DFT results

We ran DFT (PBEsol) on InGaAl8As4P6 in Pm and found that its Vickers hardness (empirical estimate) is 6.367 GPa, its longitudinal speed of sound in a polycrystal is 6.323 km/s, its transverse speed of sound in a polycrystal is 3.538 km/s and its elastic Debye temperature is 419.5 K.
When Ga4As3P in P-43m is calculated with GFN1-xTB (tight binding), the Vickers hardness (empirical estimate) is 4.370 GPa, the longitudinal speed of sound in a polycrystal is 4.591 km/s, the transverse speed of sound in a polycrystal is 2.483 km/s and the elastic Debye temperature is 287.5 K.